DFT results

We ran DFT-r2SCAN on Sc₅AgZn₄ intermetallic in P4/mmm and found that its ωp is 4.08 eV, its square root of the mean-square Fermi velocity is 4.07 ×10⁵ m/s, its product of resistivity and mean free path is 12.7 ×10⁻¹⁶ Ω m², its min. plasma freq. is 3.68 eV, its highest plasma frequency ωp in any direction is 4.27 eV and its resistivity–mean free path product along the best axis is 11.6 ×10⁻¹⁶ Ω m².
When TiCrMn intermetallic in Amm2 is calculated with DFT-r2SCAN, the ωp is 1.88 eV, the square root of the mean-square Fermi velocity is 1.59 ×10⁵ m/s, the product of resistivity and mean free path is 25.0 ×10⁻¹⁶ Ω m², the min. plasma freq. is 1.41 eV, the highest plasma frequency ωp in any direction is 2.43 eV and the resistivity–mean free path product along the best axis is 17.3 ×10⁻¹⁶ Ω m².
When TaNb₁₂Bi₃ intermetallic in Pmmm is calculated with DFT-r2SCAN, the ωp is 1.90 eV, the square root of the mean-square Fermi velocity is 2.17 ×10⁵ m/s, the product of resistivity and mean free path is 33.2 ×10⁻¹⁶ Ω m², the min. plasma freq. is 1.81 eV, the highest plasma frequency ωp in any direction is 1.98 eV and the resistivity–mean free path product along the best axis is 31.8 ×10⁻¹⁶ Ω m².
When potassium neptunium chloride (KNp₂Cl₈) in P-1 is calculated with r²SCAN+U, the ωp is 0.38 eV, the square root of the mean-square Fermi velocity is 0.63 ×10⁵ m/s, the product of resistivity and mean free path is 227 ×10⁻¹⁶ Ω m², the min. plasma freq. is 0.15 eV, the highest plasma frequency ωp in any direction is 0.62 eV and the resistivity–mean free path product along the best axis is 90.0 ×10⁻¹⁶ Ω m².
We ran DFT-r2SCAN on scandium nickel arsenide (ScNiAs₂) in I4/mmm and found that its ωp is 4.01 eV, its square root of the mean-square Fermi velocity is 4.99 ×10⁵ m/s, its product of resistivity and mean free path is 18.3 ×10⁻¹⁶ Ω m², its min. plasma freq. is 1.90 eV, its highest plasma frequency ωp in any direction is 4.73 eV and its resistivity–mean free path product along the best axis is 13.5 ×10⁻¹⁶ Ω m².
When Zr4PN2S in P-6m2 is calculated with DFT-r2SCAN, the ωp is 4.47 eV, the square root of the mean-square Fermi velocity is 5.43 ×10⁵ m/s, the product of resistivity and mean free path is 14.3 ×10⁻¹⁶ Ω m², the min. plasma freq. is 3.43 eV, the highest plasma frequency ωp in any direction is 4.91 eV and the resistivity–mean free path product along the best axis is 11.9 ×10⁻¹⁶ Ω m².
We ran DFT-r2SCAN on Y2Rh in Pnma and found that its ωp is 2.55 eV, its square root of the mean-square Fermi velocity is 2.52 ×10⁵ m/s, its product of resistivity and mean free path is 20.7 ×10⁻¹⁶ Ω m², its min. plasma freq. is 1.86 eV, its highest plasma frequency ωp in any direction is 3.50 eV and its resistivity–mean free path product along the best axis is 11.7 ×10⁻¹⁶ Ω m².
When La₄RuIn₂ intermetallic in P2₁/m is calculated with DFT-r2SCAN, the ωp is 1.54 eV, the square root of the mean-square Fermi velocity is 2.00 ×10⁵ m/s, the product of resistivity and mean free path is 45.7 ×10⁻¹⁶ Ω m², the min. plasma freq. is 1.39 eV, the highest plasma frequency ωp in any direction is 1.64 eV and the resistivity–mean free path product along the best axis is 39.7 ×10⁻¹⁶ Ω m².
We ran DFT-r2SCAN on NbPd₂Ag intermetallic in P4/mmm and found that its ωp is 5.84 eV, its square root of the mean-square Fermi velocity is 6.09 ×10⁵ m/s, its product of resistivity and mean free path is 9.58 ×10⁻¹⁶ Ω m², its min. plasma freq. is 5.37 eV, its highest plasma frequency ωp in any direction is 6.07 eV and its resistivity–mean free path product along the best axis is 8.65 ×10⁻¹⁶ Ω m².
We ran DFT-r2SCAN on Mg₅AgAu₆ intermetallic in Immm and found that its ωp is 7.44 eV, its square root of the mean-square Fermi velocity is 11.9 ×10⁵ m/s, its product of resistivity and mean free path is 11.1 ×10⁻¹⁶ Ω m², its min. plasma freq. is 7.07 eV, its highest plasma frequency ωp in any direction is 7.80 eV and its resistivity–mean free path product along the best axis is 10.2 ×10⁻¹⁶ Ω m².
We ran DFT-r2SCAN on PdCu4Ag in Cmmm and found that its ωp is 6.94 eV, its square root of the mean-square Fermi velocity is 9.37 ×10⁵ m/s, its product of resistivity and mean free path is 9.92 ×10⁻¹⁶ Ω m², its min. plasma freq. is 6.65 eV, its highest plasma frequency ωp in any direction is 7.15 eV and its resistivity–mean free path product along the best axis is 9.30 ×10⁻¹⁶ Ω m².
We ran DFT-r2SCAN on TaW₂ intermetallic in Cmcm and found that its ωp is 6.50 eV, its square root of the mean-square Fermi velocity is 8.21 ×10⁵ m/s, its product of resistivity and mean free path is 10.0 ×10⁻¹⁶ Ω m², its min. plasma freq. is 5.48 eV, its highest plasma frequency ωp in any direction is 7.10 eV and its resistivity–mean free path product along the best axis is 8.63 ×10⁻¹⁶ Ω m².